First-principles data

When the (001) surface of tetragonal BiLu₂Ca₇LiS₄F₁₆ (space group No. 107) is calculated with r2SCAN+rVV10, the surface formation energy is 0.26 J/m².
We ran Boltzmann equation in PET-MAD, on a structure that the potential relaxed and DFT didn't on cubic SnScLi (space group No. 216) (temperature: 300) and found that its average lattice thermal conductivity at 300 K from the Boltzmann transport equation with a machine-learned potential is 37.77 W m-1 K-1, its lattice contribution to the thermal conductivity at 300 K, maximum over all directions (Boltzmann transport, machine-learnt potential) is 37.77 W m-1 K-1, its min. principal κ_L (300 K, BTE, MLIP) is 37.77 W m-1 K-1, its ratio of κ_L along the most conductive direction to that along the least conductive at 300 K (Boltzmann transport, ML interatomic potential) is 1.00, its direction-averaged LTC in the isotopically pure limit at 300 K (MLP-based phonon BTE) is 39.62 W m-1 K-1 and its phonon ⟨Γ/ω⟩ at 300 K (MLIP, BTE) is 1.04 %.